Calculated properties

Q: What does GGA-PBEsol give for the point defect Vac_W^{0} in WAl5 in P6322 (in the aluminum-rich limit, using a cell of 36 atoms)?
A: The formation energy is 1.73 eV.

Task: estimate the MACE-MPA-0 (machine-learned potential) result for the point defect Si_Ni^{0} in NiSi3P4 in Fmm2 (referenced to the elemental phases, 32 atoms per supercell, biaxial ε∥ = +0.75% in (110)).
Answer: formation energy 3.17 eV

Task: estimate the GGA-PBEsol result for the point defect Vac_Sb^{0} (site 6 of 8) in In3Ga5Sb8 in Pm (32-atom supercell, elemental reference states) (remark: doubtful: it includes the strain energy of another functional's geometry).
Answer: formation energy 2.40 eV

Task: estimate the PET-OMat-S (machine-learned potential) result for the point defect B_Al^{0} in AlBAsSb in R3m (28-atom supercell, elemental reference states).
Answer: formation energy 1.30 eV

Q: What does rev-vdW-DF2 give for a neutral In vacancy (next to 3 As and 1 P) in In3P2As in P3m1 (24-atom cell, from the pure elements) (remark: doubtful: it includes the strain energy of another functional's geometry)?
A: The formation energy is 2.98 eV.

Q: What does MACE-MPA-0 (machine-learned potential) give for a neutral O vacancy (next to 1 Si) in Sn2GeSiO8 in Cmmm (24-atom cell, from the pure elements)?
A: The formation energy is 3.90 eV.

Task: estimate the MACE-MPA-0 (machine-learned potential) result for the point defect In_Al^{0} (next to 3 As and 1 P) in In3Al2P2As3 in Cm (30-atom supercell, elemental reference states).
Answer: formation energy 0.52 eV

Task: estimate the PW91 result for the point defect Vac_Ni^{0} in CoNiSi4 in R-3m (24-atom supercell, elemental reference states) (remark: doubtful: it includes the strain energy of another functional's geometry).
Answer: formation energy 2.47 eV

Task: estimate the SCAN result for the point defect Vac_Ga^{0} (site 2 of 3) in Ga3Al3P2As4 in P3m1 (36-atom supercell, elemental reference states) (remark: doubtful: it includes the strain energy of another functional's geometry).
Answer: formation energy 3.62 eV

Q: What does GGA-PBEsol give for a neutral Co-on-Pt antisite in RuCo2PtAl4 in Cmmm (under -1.5% of biaxial strain in the (001) plane ({100} on the underlying tetragonal axes), 32-atom cell, from the pure elements)?
A: The formation energy is 1.04 eV.

Q: What does BLYP give for a neutral N vacancy (next to 2 Hf and 4 Ti) in HfTiN2 in P4/mmm (32-atom cell, from the pure elements) (remark: doubtful: it includes the strain energy of another functional's geometry)?
A: The formation energy is 3.21 eV.

Q: What does GGA-PBE give for the point defect P_Ga^{0} (site 2 of 2) in In3Ga2P3Sb2 in Cm (30-atom supercell, elemental reference states)?
A: The formation energy is 2.01 eV.

Q: What does GGA-PBE give for a neutral Hf interstitial in HfZrCN in R3m (28-atom cell, from the pure elements)?
A: The formation energy is 10.95 eV.

Task: estimate the PET-MAD-S 1.6 (machine-learned potential) result for the point defect Si_Ge^{0} (site 2 of 4) in GeSi2 in P3m1 (in the germanium-rich limit, using a cell of 48 atoms).
Answer: formation energy -0.02 eV

Task: estimate the PET-OMat-S (machine-learned potential) result for the point defect Ga_Se^{0} in a sheet of GaSe (in the gallium-rich limit, using a cell of 36 atoms).
Answer: formation energy 1.64 eV

Task: estimate the GGA-PBEsol result for a neutral Na-on-Nb antisite (site 2 of 2) in NaLiNb2O6 in R3 (40-atom cell, from the pure elements) (remark: doubtful: it includes the strain energy of another functional's geometry).
Answer: formation energy 12.70 eV

Task: estimate the GGA-PBE result for a neutral Se-on-Te antisite in PtSeTe in P3m1 (27-atom cell, from the pure elements) (remark: doubtful: it includes the strain energy of another functional's geometry).
Answer: formation energy -0.17 eV

Q: What does LDA give for the point defect Vac_P^{0} (next to 3 Al and 1 Ga) in GaAl6BP8 in P-42m (32-atom supercell, elemental reference states) (remark: doubtful: it includes the strain energy of another functional's geometry)?
A: The formation energy is 3.95 eV.

Task: estimate the PET-OMat-S+D3(BJ) (machine-learned potential) result for the point defect Vac_N^{0} (next to 1 B) in AlBN2 in P3m1 (36-atom supercell, elemental reference states).
Answer: formation energy 3.65 eV

Task: estimate the r²SCAN result for the point defect Mg_Ca^{0} (6-fold site) in Ca2Mg4AsBi3 in P3m1 (30-atom supercell, elemental reference states).
Answer: formation energy 2.02 eV

Task: estimate the PET-MAD-S 1.6 (machine-learned potential) result for the point defect Vac_Si^{0} in Mo2SiGe3 in Pmc21 (24-atom supercell, elemental reference states).
Answer: formation energy 2.24 eV

Q: What does r²SCAN give for a neutral C interstitial in HfTa2Nb3N6 in Pm (24-atom cell, from the pure elements)?
A: The formation energy is 4.62 eV.

Task: estimate the GGA-PBEsol result for the point defect Cd_i^{0} in CdBiO2Br in P21/m (30-atom supercell, elemental reference states).
Answer: formation energy 1.92 eV

Task: estimate the MACE-MPA-0 (machine-learned potential) result for the point defect Vac_Pb^{0} in Pb2SeTe in R-3m (28-atom supercell, elemental reference states).
Answer: formation energy 1.53 eV